Calculated properties

crystal, symmetry, system, functional, remark, surface energy per unit area [J m⁻²]
tetragonal Ba1 Fe1 La1 O4(100) slab, I4mm, thickness t = 5.6 Å, HSE, doubtful: it includes the strain energy of another functional's geometry, 0.89
rhombohedral Be1 P2 Rb4(11-20) slab, R-3m, thickness t = 11.5 Å, r2SCAN+SOC, doubtful: it includes the strain energy of another functional's geometry, 0.31
orthorhombic Al1 Nb1 Ru3 Ti1(010) slab, Amm2, thickness t = 8.6 Å, r²SCAN, -, 2.69
monoclinic Pb3 Se2 Te1(110) slab, P2/m, thickness t = 11.4 Å, mBEEF, doubtful: it includes the strain energy of another functional's geometry, 0.30
Y2Ni2Se, R-3m, "(10-11) surface, 13.4 Å film", HSE, doubtful: it includes the strain energy of another functional's geometry, 1.39
Zr2NiAsP, P63/mmc, "(11-20) surface, 5.7 Å film", PET-OMat-S (machine-learned potential), -, 1.64
cubic Cu2 Ga1 Zr1(110) slab, Fm-3m, thickness t = 4.3 Å, rev-vdW-DF2, doubtful: it includes the strain energy of another functional's geometry, 1.61
BeCN2, I-4m2, "(100) surface, 14.8 Å film", HSE, -, 0.41
tetragonal Cd1 Hg2 Se5 Zn2(100) slab, I-4m2, thickness t = 4.2 Å, r2SCAN+D4, -, 0.33
orthorhombic Cu2 Ti1(010) slab, Cmcm, thickness t = 6.8 Å, SCAN+rVV10, doubtful: it includes the strain energy of another functional's geometry, 1.95
BaZn2, Imma, "(110) surface, 8.4 Å film", HISS, doubtful: it includes the strain energy of another functional's geometry, 0.60
monoclinic Nb5 V1(010) slab, C2/m, thickness t = 13.6 Å, HSE12s, doubtful: it includes the strain energy of another functional's geometry, 2.14